At the PBE electron-phonon scattering with PBE bands corrected to HSE06, in an energy-diffusion equation level, a 10 µm thick 3C-SiC layer doped at 5 × 10¹⁵ cm⁻³ shows an electron drift velocity at breakdown of 1.44 10⁷ cm/s.